Computed values

Crystal & Space group & Case & Functional & Remark & Result \\
\hline
HfZrO$_{4}$ & #4 & Be incorporated on the Hf sublattice, alloy with an ordered atomic arrangement & r2SCAN & this charge state isn't settled & Bader charge of the Be atom in charge state +4 1.76 e; Bader charge of the Be atom in charge state +2 1.77 e; Bader charge of the Be atom in charge state +1 1.76 e \\
1T-HfS$_{2}$ & - & Be incorporated on the Hf sublattice & r2SCAN+rVV10 & - & Bader charge of the Be atom in charge state 0 1.68 e; Bader charge of the Be atom in charge state -2 1.69 e \\